Calculated properties

* orthorhombic ordered Hf0.5Ti0.5O2 in Pmn2_1, +0.75% biaxial strain in the (001) plane: DFT (PBEsol) total energy per atom referenced to zero strain 0.632 meV per atom, avg. in-plane stress (+ = tension) 0.780 GPa
* monoclinic AlTaO4 (aluminum tantalate) in C2/m, -2.25% uniaxial strain along [010], other dimensions held: PET-MAD-S 1.6 (machine-learned potential) total energy per atom referenced to zero strain 7.056 meV per atom, longitudinal stress in uniaxial tension (+) or compression (−) -8.779 GPa
* trigonal ordered Ge0.625Si0.375 in P3m1, +1.6% uniaxial strain along [1-100], other dimensions held: GFN1-xTB (tight binding) total energy per atom referenced to zero strain 2.366 meV per atom, longitudinal stress in uniaxial tension (+) or compression (−) 1.980 GPa
* hexagonal MoP (molybdenum phosphide) in P6_3/mmc, -1.5% uniaxial strain along [1-100]: PET-OMAD-S (machine-learned potential) total energy per atom referenced to zero strain 2.130 meV per atom, longitudinal stress in uniaxial tension (+) or compression (−) -3.267 GPa
* orthorhombic B3N2P in Imm2, +1.6% uniaxial strain along [100], other dimensions held: r2SCAN meta-GGA total energy per atom referenced to zero strain 3.257 meV per atom, longitudinal stress in uniaxial tension (+) or compression (−) 8.832 GPa
* monoclinic Bi3SbTe6 in Cm, +1% biaxial strain in the (100) plane: GFN1-xTB (tight binding) total energy per atom referenced to zero strain 1.127 meV per atom, avg. in-plane stress (+ = tension) 0.591 GPa
* Pb4SSe2Te in R3m, -0.5% biaxial strain in the (0001) plane: GFN1-xTB (tight binding) total energy per atom referenced to zero strain 0.286 meV per atom, avg. in-plane stress (+ = tension) -0.359 GPa
* tetragonal FePt2Ni9 in P4/mmm, -1% uniaxial strain along [001]: PET-OMat-S (machine-learned potential) total energy per atom referenced to zero strain 0.569 meV per atom, longitudinal stress in uniaxial tension (+) or compression (−) -1.535 GPa
* InGaAl6N8 in Pm, -2.4% uniaxial strain along [010]: DFT (PBEsol) total energy per atom referenced to zero strain 6.090 meV per atom, longitudinal stress in uniaxial tension (+) or compression (−) -7.277 GPa
* trigonal NbMoN2 in P-3m1, -1.5% biaxial strain in the (0001) plane: PET-MAD-S 1.6 (machine-learned potential) total energy per atom referenced to zero strain 8.570 meV per atom, avg. in-plane stress (+ = tension) -8.796 GPa
* trigonal SnSSe in P3m1, +2.4% uniaxial strain along [1-100]: PBE+D3(BJ) total energy per atom referenced to zero strain 4.077 meV per atom, longitudinal stress in uniaxial tension (+) or compression (−) 2.268 GPa
* orthorhombic AlSi2O6 in C222, -3% biaxial strain in the (001) plane: MACE-MPA-0 (machine-learned potential) total energy per atom referenced to zero strain 5.485 meV per atom, avg. in-plane stress (+ = tension) -1.912 GPa
* rhombohedral Bi2Te3 (bismuth telluride) in R-3m, -0.5% biaxial strain in the (0001) plane: GFN1-xTB (tight binding) total energy per atom referenced to zero strain 0.194 meV per atom, avg. in-plane stress (+ = tension) -0.209 GPa
* Cs2AgSbI6 in P4/mmm, -2.25% uniaxial strain along [110], other dimensions held: DFT (PBE) total energy per atom referenced to zero strain 2.229 meV per atom, longitudinal stress in uniaxial tension (+) or compression (−) -0.708 GPa
* orthorhombic ScTaO4 (scandium tantalate) in Pnc2, -0.8% uniaxial strain along [001]: r2SCAN meta-GGA total energy per atom referenced to zero strain 0.427 meV per atom, longitudinal stress in uniaxial tension (+) or compression (−) -1.465 GPa
* trigonal ordered In0.5Al0.5N in P3m1, +1.5% uniaxial strain along [0001], other dimensions held: PET-MAD-S 1.6 (machine-learned potential) total energy per atom referenced to zero strain 3.067 meV per atom, longitudinal stress in uniaxial tension (+) or compression (−) 4.997 GPa
* Ti2N2O in Cmc21, -0.75% biaxial strain in the (010) plane: DFT (PBEsol) total energy per atom referenced to zero strain 0.777 meV per atom, avg. in-plane stress (+ = tension) -1.000 GPa
* trigonal MgZnSSe in P3m1, +1.6% uniaxial strain along [0001], other dimensions held: vdW-DF-C09 total energy per atom referenced to zero strain 2.047 meV per atom, longitudinal stress in uniaxial tension (+) or compression (−) 1.778 GPa
* rhombohedral SbFeNi2O6 in R3, -2% biaxial strain in the (0001) plane: PET-OMat-S (machine-learned potential) total energy per atom referenced to zero strain 9.185 meV per atom, avg. in-plane stress (+ = tension) -6.896 GPa
* 19H-silicon carbide in P3m1, -1.5% biaxial strain in the (0001) plane: non-SCC DFTB (tight binding) total energy per atom referenced to zero strain 8.635 meV per atom, avg. in-plane stress (+ = tension) -9.183 GPa
* monoclinic Pb2SO5 in C2/m, -2% uniaxial strain along [010]: MACE-MPA-0 (machine-learned potential) total energy per atom referenced to zero strain 1.123 meV per atom, longitudinal stress in uniaxial tension (+) or compression (−) -1.076 GPa
* rhombohedral Ge2Si3C3Sn2 in R3m, +1% biaxial strain in the (0001) plane: PET-OMat-S (machine-learned potential) total energy per atom referenced to zero strain 2.264 meV per atom, avg. in-plane stress (+ = tension) 2.075 GPa
* Al2SeS in Pmn21, +1% uniaxial strain along [001]: DFT (PBE) total energy per atom referenced to zero strain 0.295 meV per atom, longitudinal stress in uniaxial tension (+) or compression (−) 0.386 GPa
* NbS2, sheet, +2% biaxial strain in its plane: DFT (PBE) (remark: doubtful: it includes the strain energy of another functional's geometry) total energy per atom referenced to zero strain -5.759 meV per atom